Computed values

Compound	Symmetry	Method	Computed electronic band gap [eV]
rhombohedral Ge1 In1 Sb1 Te4	R3m	TASK	0.39